Computed values

Calculations on wurtzite InN in P63mc (+2.25% biaxial strain in the (0001) plane, other dimensions held) with DFT-PBEsol (remark: doubtful: two programs disagree under PBEsol) yield a strain energy E_s of 14.36 meV/atom. With PET-OMat-S (machine-learned potential), we obtain for TiScBr6 in R-3 an elastic constant C44 of 24.76 GPa, a ν (Hill average) of 0.151, a speed of sound (longitudinal, polycrystalline) of 3.318 km s⁻¹, a transverse elastic wave velocity in the polycrystal of 2.128 km s⁻¹ and a Debye temperature (elastic) of 226.2 K. With r²SCAN+D3(BJ), we obtain for InGa7Se7S in P3m1 (pressure: 4.5 GPa) an a-axis length of 3.678 Å, a unit-cell edge length c of 30.45 Å, a theoretical density of 5.529 g/cm^3, an average nearest-neighbor distance of 2.418 Å, a distance from gallium to the closest atom in its first coordination shell of 2.343 Å and a distance from Ga to its farthest first-shell neighbor of 2.556 Å. Calculations on Co2Pt2Ni3Al7 in P4/mmm with DFT-PBEsol yield a V/N of 12.3 Å³/atom.